Task: estimate the HSE06 with spin-orbit coupling result for SnGe25Si14 (P-4).
Answer: Eg(HSE06) − Eg(HSE06+SOC) 0.08 eV

Task: estimate the HSE06 with spin-orbit coupling result for CsPt2Ga (I-42d).
Answer: Eg(HSE06) − Eg(HSE06+SOC) 0.00 eV

Q: What does HSE06 with spin-orbit coupling give for ordered InAs0.125P0.875 (Pm)?
A: The Eg(HSE06) − Eg(HSE06+SOC) is 0.05 eV.

Q: What does HSE06 with spin-orbit coupling give for AgIn5Se4S4 (F-43m)?
A: The Eg(HSE06) − Eg(HSE06+SOC) is 0.00 eV.

Q: What does HSE06 with spin-orbit coupling give for SrSnAs2 (R-3m)?
A: The Eg(HSE06) − Eg(HSE06+SOC) is 0.00 eV.

Q: What does HSE06 with spin-orbit coupling give for ordered K0.5Na0.5GaTi2O6 (P2_1/m)?
A: The Eg(HSE06) − Eg(HSE06+SOC) is 0.00 eV.

Q: What does HSE06 with spin-orbit coupling give for GeSe (Cmcm)?
A: The Eg(HSE06) − Eg(HSE06+SOC) is 0.00 eV.

Q: What does HSE06 with spin-orbit coupling give for Pb7SnTe8 (Fm-3m)?
A: The Eg(HSE06) − Eg(HSE06+SOC) is 0.73 eV.

Task: estimate the HSE06 with spin-orbit coupling result for ScMg2BTe (P4/mmm).
Answer: Eg(HSE06) − Eg(HSE06+SOC) 0.00 eV